DFT results

We ran HSE06+D3(BJ) on triclinic C₁₈H₁₂Br₄ in P1̄, #2 and found that its formation energy from the elements is 0.01 eV per atom.
We ran PBEsol+D3(BJ) on triclinic BiTe₂Br₄ in P1̄, #2 (remark: doubtful: it includes the strain energy of another functional's geometry) and found that its formation energy from the elements is -0.63 eV per atom.
We ran PBEsol on trigonal AuAgNi₆In₄ in P3m1, #156 and found that its formation energy from the elements is -0.03 eV per atom.
When tetragonal Ca₄Ag₄Bi₃Sb in I4mm, #107 is calculated with LDA, the formation energy from the elements is -0.64 eV per atom.
When trigonal GaSiO₃ in P3̄1m, #162 is calculated with MACE-MPA-0 (machine-learned potential), the formation energy from the elements is -2.41 eV per atom.
We ran HSE06 on orthorhombic Au₆CdBi in Pmm2, #25 and found that its formation energy from the elements is -0.05 eV per atom.
When tetragonal Sr₂CuFeO₃Se in P4/nmm, #129 is calculated with SOGGA, the formation energy from the elements is -1.80 eV per atom.
We ran LDA on monoclinic TiNbSn₂S₈ in P2/m, #10 (remark: doubtful: it includes the strain energy of another functional's geometry) and found that its formation energy from the elements is -0.93 eV per atom.
We ran MACE-MPA-0 (machine-learned potential) on Pt2GeSn in Fdd2 and found that its formation energy from the elements is -0.51 eV per atom.
We ran rMS-RPBEl on BaMgSi in P63/mmc and found that its formation energy from the elements is -0.31 eV per atom.
We ran SevenNet-0 (machine-learned potential) on hexagonal Ru₉Co in P6̄m2, #187 and found that its formation energy from the elements is 0.06 eV per atom.
When tetragonal MnFeAu₄Zn₂ in P4/mmm, #123 is calculated with mBEEF (remark: doubtful: it includes the strain energy of another functional's geometry), the formation energy from the elements is -0.25 eV per atom.